According to DFT-PBEsol, ordered ZrTe₀.₂₅S₀.₇₅ in Pmm2 (remark: doubtful: the cell and its end members may not have kept one structure) has an energy of mixing from ZrTe and ZrS in the Pnma structure of 79.43 meV/atom.
At the optB86b-vdW level, ordered ZrTe₀.₅S₀.₅ in Pmc2₁ (remark: doubtful: the cell and its end members may not have kept one structure) shows an energy of mixing from ZrTe and ZrS in the Pnma structure of 150.2 meV/atom.